Computed values

When an O atom (bonded to 1 In and 2 Ga at 1.89 to 2.07 Å) in a-InGaZnO$_{4}$ at a low density of 5.53 g/cm³ (melt-quench model no. 6, without defects) is calculated with LAK on r2SCAN geometries (remark: such values missed their lab check; a learned potential made the glass), the C_Q(¹⁷O) is 5.66 MHz.